DFT results

PBEsol ΔSCF on r²SCAN geometries predicts that a Pt_Ge center in diamond-cubic germanium (at the measured lattice, charge 0, atom: Ge with 1 Pt at 2.39 Å and 3 Ge at 2.44 to 2.49 Å, 2.4 Å from the defect) (remark: such values missed their lab check; the ground state's spin is unsure; one k-point can split like atoms by about 0.3 eV; less sure, as charge may have moved towards the hole) has a Ge 2p XPS chemical shift relative to the defect-free host of -0.19 eV.